Simulation summary

crystal & symmetry & case & experiment & functional & remark & result \\
\hline
HfZrS$_4$ & P-3m1 & biaxially strained by +1.5% in the (0001) plane & - & PBE & - & theoretical widest DOS gap near the Fermi level E$_F$ 0.812 eV; theoretical HOMO-LUMO gap 0.812 eV \\
PdPtGeSi & Pmn21 & - & - & WC & - & mean density of states in a window of roughly ±0.4 eV centred on E$_F$ 0.271 states/eV per atom \\
SnGeSi$_6$O$_{16}$ & C2/m & - & - & PBEsol & - & formation enthalpy -2.4 eV atom⁻¹ \\
CrMnTe$_2$(10-10) surface & P-3m1 & film thickness 14.2 Å & - & PBEsol & - & mean density of states in a window of roughly ±0.2 eV centred on E$_F$ 0.567 states/eV per atom; degree of spin polarisation around E$_F$ 0.96 %; maximum local spin moment 3.797 Bohr magnetons \\
orthorhombic germanium(II) sulfide & Pnma & I incorporated on the S sublattice, 1/16 substitution & - & r²SCAN+rVV10 & - & unit-cell edge length a 10.71 angstrom; unit-cell parameter b 3.607 angstrom; c lattice constant 4.489 angstrom; average nearest-neighbor distance at the 3-coordinate dopant site 2.949 angstrom; ΔV$_{atom}$/V$_{atom}$ 2.276 % \\
Li$_4$SiGeO$_6$ & Cm & - & - & PBEsol & - & conduction-band effective mass 0.57 m_0 \\
Na2BiSbO6 & R3 & - & - & PBE & - & arithmetic mean of the Voigt and Reuss shear moduli 29.89 GPa; polycrystalline Young's modulus (Hill) 77.59 GPa; Γ-point frequency of the computational cell's topmost phonon branch 598.7 cm-1; formation energy referenced to the R-3 phases of NaSbO$_3$ and NaBiO$_3$ 2.562 meV atom⁻¹; isotropic Poisson ratio (VRH) 0.298; longitudinal acoustic velocity (polycrystalline average) 4.360 km/s \\
MgHg2S3 & P3m1 & (11-20) surface, 8.2 Å film & - & WC & doubtful: it includes the strain energy of another functional's geometry & surface energy σ 0.3 J/m^2 \\
Nb (columbium) & Im-3m & (111) facet, film thickness 8.5 Å & Nb (Im-3m): mean surface energy 2.1 J/m² (high temperature, printed temperature unit doubtful) & PBEsol & - & surface energy σ 2.7 J/m^2 \\
CoNi$_2$Si$_6$(001) surface & Immm & film thickness 22.9 Å & - & r²SCAN & - & WF 4.9 eV \\
WC-type NbN & P-6m2 & (11-20) surface, 5.9 Å film & - & PBE & - & mean density of states in a window of roughly ±0.2 eV centred on E$_F$ 0.609 states/eV per atom \\
calcite (calcium carbonate) & - & - & formation enthalpy -1207 kJ/mol, or -2.502 eV/atom (trigonal) & LDA & doubtful: it includes the strain energy of another functional's geometry & formation enthalpy -2.6 eV atom⁻¹ \\
YCuOTe & P3m1 & - & - & PBE & - & volume per atom 21 Å³/atom \\
LiNbO3-type lithium metatantalate(11-20) surface & - & film thickness 5.1 Å & - & PBEsol & - & surface energy σ 1.1 J/m^2 \\
cubic tripotassium antimonide(110) surface & Fm-3m & film thickness 8.7 Å & - & MACE-MPA-0 (machine-learned potential) & - & surface energy σ 0.2 J/m^2 \\
TiNbN2 & I41/amd & neutral Nb-on-Ti antisite, 32-atom cell, from the pure elements & - & r²SCAN & - & defect formation enthalpy ΔH$_f$ 1.7 eV \\
Hf$_2$N$_2$Se(10-11) surface & P-3m1 & film thickness 11.2 Å & - & PBEsol & - & surface energy σ 2.2 J/m^2 \\
CsRbH$_2$(11-20) surface & R-3m & film thickness 11.0 Å & - & PBE & - & surface energy σ 0.2 J/m^2 \\
In2Ga2As3Sb & Pm & Zn substituting for In (next to 3 As and 1 Sb), 1 in 8 & - & MACE-MPA-0 (machine-learned potential) & - & energy of substitution 0.0 eV \\
BaSrHf₂O₆ & Imm2, orthorhombic & - & - & PBE & - & conduction-band effective mass 0.59 m_0 \\
AlB2-type niobium diboride(11-20) surface & P6/mmm & film thickness 9.3 Å & - & PBEsol & - & mean nearest-neighbour distance 1.975 angstrom; separation of the film's two opposite outermost atomic planes 7.723 angstrom; separation of the closest pair of atoms 1.730 angstrom \\
IrSi$_2$ & - & thin (111)-oriented layer, slab thickness of about 10 Å & - & WC+SOC & - & mean density of states in a window of roughly ±0.2 eV centred on E$_F$ 0.601 states/eV per atom \\
Mg5CdO6 & C2/m & - & - & PBE+D3 & - & theoretical band gap 2.8 eV \\
AgPtGa$_8$ & C222 & - & - & LDA & doubtful: it includes the strain energy of another functional's geometry & formation enthalpy -0.1 eV atom⁻¹ \\
rhombohedral Bi₂SSeTe & R3m, no. 160 & 2D sheet, 1L & - & PBE+D3(BJ) & doubtful & EA 4.6 eV \\
beta-tritin tetranitride & - & - & Sn3N4 (γ, spinel, Fd-3m): density 7.42 g/cm³ & PBEsol & - & unit-cell edge length a 8.831 angstrom; c lattice constant 3.434 angstrom; calculated density 5.902 g cm⁻³; mean nearest-neighbour distance 2.030 angstrom; separation of the closest pair of atoms 2.025 angstrom \\
HfSn$_3$Se$_6$S$_2$ & - & atomically thin sheet & - & CHGNet 0.3.0+D3(BJ) (machine-learned potential) & doubtful: the cell and its end members may not have kept one structure & alloy formation energy referenced to the corresponding HfSn$_3$Se$_8$ and HfSn$_3$S$_8$ sheets -6.220 meV atom⁻¹ \\
HfSTe & P-6m2 & neutral Te-on-S antisite, 24-atom cell, from the pure elements & - & LDA & doubtful: it includes the strain energy of another functional's geometry & defect formation enthalpy ΔH$_f$ 1.1 eV \\
L12 PdCu3 & Pm-3m & - & a = 3.722 Å (L1_2) & PBE & - & unit-cell edge length a 3.714 angstrom; calculated density 9.627 g cm⁻³; mean nearest-neighbour distance 2.626 angstrom; separation of the closest pair of atoms 2.626 angstrom \\
CdZnSSe & R3m & - & - & PBEsol & - & formation enthalpy -0.6 eV atom⁻¹ \\
Cd5SSe2Te2 & R3m & (11-20) surface, 6.7 Å film & - & PW91 & - & EA 4.0 eV \\
Pd$_4$SeS$_7$ & R3 & - & - & SevenNet-0 (machine-learned potential) & - & arithmetic mean of the Voigt and Reuss shear moduli 6.97 GPa; polycrystalline Young's modulus (Hill) 20.39 GPa; Γ-point frequency of the computational cell's topmost phonon branch 302.0 cm-1; isotropic Poisson ratio (VRH) 0.463; longitudinal acoustic velocity (polycrystalline average) 4.223 km/s; transverse elastic wave velocity in the polycrystal 1.103 km/s \\